First-principles data

1. rhodium monoboride [P6_3/mmc, No. 194]: rev-vdW-DF2 (remark: not checked against measurements) Gibbs free energy of formation at 200 °C (harmonic approximation) -0.406 eV atom⁻¹, Gibbs free energy of formation at 300 °C (harmonic approximation) -0.409 eV atom⁻¹, Gibbs free energy of formation at 400 °C (harmonic approximation) -0.413 eV atom⁻¹